First-principles data

Calculations on a freestanding 0.79-nm-diameter nanowire oriented along the [100] direction of Mo<sub>3</sub>Al (Pm-3n, no. 223) (16 atoms/cell, cell formula Al<sub>4</sub>Mo<sub>12</sub>) with PBEsol on rescaled r2SCAN geometries yield a largest local magnetic moment on any atom of 0.22 Bohr magnetons, a minimum local magnetic moment (negative if antiparallel to the largest) of -0.01 Bohr magnetons and a net total of the atom-resolved magnetic moments (16-atom cell) of 1.02 Bohr magnetons. With HSE06-D3//r2SCAN+rVV10, we obtain for adsorbed BCl<sub>3</sub> on a fluorinated monoclinic HfO<sub>2</sub> (-111) surface carrying 18.3 F atoms per nm² (adsorbed without dissociation, 0.76/nm²) (remark: not checked against measurements; the surface is metastable, as it has a lower form) an adsorbate binding energy E<sub>b</sub> (more negative = stronger binding) of -0.51 eV. With harmonic transition-state theory on optB88-vdW//rev-vdW-DF2, we obtain for the reaction iPr-dad* → 2 CH3CH(CH3)NCH* on Al/Co-terminated CoAl(110) (iPr-dad: 1,4-diisopropyl-1,4-diazabutadiene) (remark: the same calculation in rev-vdW-DF2 missed its lab check on barriers) a log10(k<sub>f</sub>/s⁻¹) at 200 °C of 9.6, a log10(k<sub>f</sub>/s⁻¹) at 300 °C of 10.2, a log10(k<sub>f</sub>/s⁻¹) at 400 °C of 10.7, a log10(k<sub>rev</sub>/s⁻¹) at 300 °C, per site at unit coverages of 4.3 and a log₁₀ of the surface reaction probability per collision from the gas phase at 300 °C of 0.0. Calculations on the reactant complex of the gas-phase reaction Al(CH3CH(CH3)O)(CH3)2 + HOSiH2OSiH2OH → Al(OSiH2OSiH2OH)(CH3CH(CH3)O)(CH3) + CH4 (singlet; path: direct proton transfer from the second OH; second reactant: a molecular model of a pair of neighbouring silanols; surface modeled: silica) with PW6B95-D3(BJ)//ωB97X-D3(BJ) (remark: not checked against measurements) yield an enthalpy minus the summed enthalpies of the isolated reactants, all at 298 K of -124.2 kJ/mol. Calculations on an N atom (in C9H24HfN3; bonded to 2 C and Hf; one of 3 alike) of the adsorbed product of the step Si-H* + Hf(NEtMe)4 → Si-Hf(NEtMe)3* + HNEtMe on hydrogen-passivated Si(100)-2×1 surface with a single H on every dimer atom (surface coverage 0.85 nm⁻²) with r2SCAN ΔSCF on r2SCAN+rVV10 geometries (remark: not checked against measurements; the product may have lower forms) yield a N 1s binding energy shift vs. N bound to 2 C and Hf in gaseous TEMAH of -0.02 eV, an initial-state component of the N 1s XPS chemical shift relative to nitrogen bonded to 2 C and Hf in gaseous tetrakis(ethylmethylamido)hafnium of 1.20 eV and a N 1s core-level shift (final-state part only) vs. N bonded to 2 C and Hf in gas-phase tetrakis(ethylmethylamino)hafnium of -1.22 eV. Calculations on wurtzite AlN with 16.7% In and 16.7% Gd on the cation sublattice (fully relaxed, single Al<sub>32</sub>In<sub>8</sub>Gd<sub>8</sub>N<sub>48</sub> SQS) with r2SCAN+rVV10 yield an average Born dynamical charge of Al transverse to the c axis of 2.61 e, a mean Z*<sub>33</sub> of Al (3 ∥ c) of 2.73 e, an average Born dynamical charge of In transverse to the c axis of 2.70 e, a mean Z*<sub>33</sub> of In (3 ∥ c) of 2.93 e, an average Born dynamical charge of Gd transverse to the c axis of 3.18 e and a mean Z*<sub>33</sub> of Gd (3 ∥ c) of 3.32 e. With CCSD(T) with measured sublimation enthalpies, we obtain for the reaction MoO2I2(g) + 3/8 (CH3)2NNH2(g) → Mo(s) + 3/4 CO2(g) + 3/8 N2(g) + 1/2 H2O(g) + 2 HI(g) a 298 K reaction enthalpy of -0.09 eV. Calculations on BHCl adsorbed on Co(0001) with rev-vdW-DF2 yield a nearest-neighbour B_ads–Co_surf distance of 1.92 Å, a nearest-neighbour H_ads–Co_surf distance of 1.56 Å, a B-H bond length of the adsorbed species of 1.41 Å and a B-Cl bond length of the adsorbed species of 1.76 Å. With RPBE//rev-vdW-DF2, we obtain for AlHCl<sub>2</sub>(a) → AlHCl(a) + Cl(a) on the Ru(0001) facet (remark: the saddle is mainly another motion than the bond's breaking) a transition-state energy relative to the adsorbed reactant of 0.11 eV and a TS energy vs. gas-phase reactant of -1.93 eV. Calculations on the reaction SiH4* → SiH3* + H* on Rh(111) precovered with 9.9 Si per nm² (1.01 nm² cell) with harmonic transition-state theory on RPBE//rev-vdW-DF2 yield a log10(k<sub>rev</sub>/s⁻¹) at 300 °C, per site at unit coverages of 2.2 and a log₁₀ of the surface reaction probability per collision from the gas phase at 300 °C of -6.1. With ωB97M-V//ωB97X-D3(BJ), we obtain for the gas-phase dissociation S(OMe)2⁺ → S(OMe) + OCH3⁺ (rearranged) (remark: not checked against measurements) a reaction energy for dissociation at 0 K of 1.75 eV. Calculations on a substitutional iridium impurity at the titanium site (IrTi) in anatase TiO<sub>2</sub> (I4<sub>1</sub>/amd, no. 141) with HSE06 yield a highest stable charge state of 4 e and a lowest value of q among the stable charge states of -1 e.